When a neutral Ga-on-Al antisite in In2GaAlAs4 in R3m (32-atom cell, from the pure elements) is calculated with PBEsol, the formation energy is 0.27 eV. When a (010)-oriented film of AlIn2NiIr2Ti3 (roughly 13 angstroms thick, using the ordered phase's crystallographic axes, outermost indium atoms replaced by magnesium) is calculated with PBEsol, the mean distance to the nearest neighbour is 2.522 Å, the height between the outermost atoms is 10.73 Å and the distance from a replaced site to the nearest atom of the rest of the film is 2.656 Å. When the (10-10) facet of CrLiRb2Br6 in P-3m1, #164 (slab thickness = 12.6 Å) is calculated with r²SCAN, the surface energy is 0.11 J/m2. We ran r²SCAN on the (001) surface of ScFe4As2 in P42/mnm (9.3 Å film) (remark: doubtful) and found that its work function is 4.32 eV.